{"formula": "low-density amorphous structure of InGaZnO₄ at 5.24 grams per cubic centimetre", "case": "Zn atom (bonded to 4 O; 3.24 Å from the defect) at interstitial H (charge +1; as a hydroxyl; nearest metals In at 2.4 Å, In at 2.6 Å, Ga at 2.9 Å, Ga at 3.0 Å and Zn at 3.2 Å)", "xc": "LAK on r2SCAN geometries", "remark": "such values missed their lab check; a learned potential made the glass", "QCC C_Q for Zn-67 [MHz]": 23.1}